Simulation summary

r2SCAN+rVV10 run on CsI2Br (Pnma) finished: Cs 5p PDOS per atom integrated over occupied states = 6.0, mean energy of the filled cesium 5p states measured from the valence band edge = -7.02 eV, I 5p PDOS per atom integrated over occupied states = 5.1, mean energy of the filled iodine 5p states measured from the valence band edge = -1.49 eV, Br 4p PDOS per atom integrated over occupied states = 5.5, mean energy of the filled bromine 4p states measured from the valence band edge = -1.30 eV
r²SCAN run on Rb2K2OsO4 (C2/m) finished: O 2p PDOS per atom integrated over occupied states = 5.1, mean energy of the filled oxygen 2p states measured from the valence band edge = -3.38 eV
r²SCAN run on EuNa10Sn12 (I-43m) finished: Sn 5p PDOS per atom integrated over occupied states = 2.9, mean energy of the filled tin 5p states measured from the valence band edge = -1.89 eV
r²SCAN run on half-Heusler HoNiSb finished: Ho 5d PDOS per atom integrated over occupied states = 2.3, mean energy of the filled holmium 5d states measured from the valence band edge = -2.68 eV, Ni 3d PDOS per atom integrated over occupied states = 8.9, mean energy of the filled nickel 3d states measured from the valence band edge = -1.83 eV, Sb 5s PDOS per atom integrated over occupied states = 1.5, mean energy of the filled antimony 5s states measured from the valence band edge = -9.99 eV
r²SCAN run on BaN4Zr3 (P63/mmc) finished: Ba 5p PDOS per atom integrated over occupied states = 5.9, barium 5p band centre (filled states only, Fermi level at zero) = -13.85 eV, Zr 4d PDOS per atom integrated over occupied states = 2.3, zirconium 4d band centre (filled states only, Fermi level at zero) = -4.23 eV, N 2p PDOS per atom integrated over occupied states = 4.2, nitrogen 2p band centre (filled states only, Fermi level at zero) = -4.32 eV
r²SCAN run on FeGa3Ru4 (P4/mmm) finished: Ga 4p PDOS per atom integrated over occupied states = 2.1, gallium 4p band centre (filled states only, Fermi level at zero) = -4.01 eV
r2SCAN+rVV10 run on AuSbTe (C2/c) finished: Te 5s PDOS per atom integrated over occupied states = 1.9, mean energy of the filled tellurium 5s states measured from the valence band edge = -11.37 eV, Te 5p PDOS per atom integrated over occupied states = 4.3, mean energy of the filled tellurium 5p states measured from the valence band edge = -2.98 eV
r2SCAN+U+rVV10 run on CuSn(NH3)2(OH)6 (P-1) finished: N 2p PDOS per atom integrated over occupied states = 4.3, mean energy of the filled nitrogen 2p states measured from the valence band edge = -5.41 eV, H 1s PDOS per atom integrated over occupied states = 0.4, mean energy of the filled hydrogen 1s states measured from the valence band edge = -6.35 eV, Cu 3d PDOS per atom integrated over occupied states = 9.2, mean energy of the filled copper 3d states measured from the valence band edge = -3.10 eV
r²SCAN run on Au12InMg3 (P4/mmm) finished: Au 5d PDOS per atom integrated over occupied states = 9.8, gold 5d band centre (filled states only, Fermi level at zero) = -4.82 eV, In 5s PDOS per atom integrated over occupied states = 1.4, indium 5s band centre (filled states only, Fermi level at zero) = -6.11 eV, In 5p PDOS per atom integrated over occupied states = 2.5, indium 5p band centre (filled states only, Fermi level at zero) = -4.20 eV
r²SCAN run on Na5PaS5 (C2/m) finished: Pa 6d PDOS per atom integrated over occupied states = 2.8, Pa 5f PDOS per atom integrated over occupied states = 1.7, mean energy of the filled protactinium 5f states measured from the valence band edge = -0.89 eV, S 3p PDOS per atom integrated over occupied states = 4.9, mean energy of the filled sulfur 3p states measured from the valence band edge = -1.26 eV
r2SCAN+rVV10 run on Co2PdTe6 (P-31m) finished: Te 5p PDOS per atom integrated over occupied states = 4.1, tellurium 5p band centre (filled states only, Fermi level at zero) = -3.38 eV
r²SCAN run on La2MgPt3Al4 (P-4m2) finished: Al 3p PDOS per atom integrated over occupied states = 2.3, aluminum 3p band centre (filled states only, Fermi level at zero) = -2.79 eV
r2SCAN+rVV10 run on Ag2HgSnSeS3 (Cm) finished: Sn 5p PDOS per atom integrated over occupied states = 2.0, Se 4p PDOS per atom integrated over occupied states = 4.7, mean energy of the filled selenium 4p states measured from the valence band edge = -2.82 eV, S 3p PDOS per atom integrated over occupied states = 4.8, mean energy of the filled sulfur 3p states measured from the valence band edge = -3.22 eV
r²SCAN run on C2MgNa2O6 (R-3) finished: C 2p PDOS per atom integrated over occupied states = 1.4, mean energy of the filled carbon 2p states measured from the valence band edge = -5.86 eV, O 2p PDOS per atom integrated over occupied states = 4.9, mean energy of the filled oxygen 2p states measured from the valence band edge = -2.96 eV
r²SCAN run on ordered CaGa0.8Al0.2 (P4/mmm) finished: Ga 4s PDOS per atom integrated over occupied states = 1.6, gallium 4s band centre (filled states only, Fermi level at zero) = -5.87 eV, Ga 4p PDOS per atom integrated over occupied states = 2.7, gallium 4p band centre (filled states only, Fermi level at zero) = -1.47 eV, Al 3p PDOS per atom integrated over occupied states = 2.7, aluminum 3p band centre (filled states only, Fermi level at zero) = -1.52 eV
r²SCAN run on Ca3O14Ru4Sr3 (P1) finished: Ru 4d PDOS per atom integrated over occupied states = 5.9, ruthenium 4d band centre (filled states only, Fermi level at zero) = -4.17 eV, O 2p PDOS per atom integrated over occupied states = 5.1, oxygen 2p band centre (filled states only, Fermi level at zero) = -4.30 eV